Computed values

When SnGeTe3 in P-31m is calculated with r2SCAN+rVV10, the V/N is 31.8 A^3/atom.

We ran GGA-PBEsol on Zr6ReBi2 in P-62m and found that its magnetic moment is 0.00 μB per atom.

We ran HSE06+D3, of the electrons alone, at long wavelengths on CdAlSbTe in R3m and found that its linear birefringence is 0.052 and its RI is 2.914.

We ran r2SCAN+rVV10 on a (0 1 0)-oriented surface of lakargiite (CaZrO3) and found that its surface energy is 1.49 J/m².

When Mg2CdO3 in I4/mmm is calculated with HSE, the calculated direct band gap is 4.21 eV.

We ran r²SCAN on Be2Ge2AsP3 in C2 and found that its calculated direct band gap is 1.44 eV.

When SrZn2BeO4 in I-42m (temperature: 300, grain: 20) is calculated with GGA-PBEsol, the c-axis lattice thermal conductivity at room temperature (BTE, PBEsol) is 4.68 W/m-K.

We ran r²SCAN on BeGeN2 in I-42d and found that its V/N is 9.2 A^3/atom.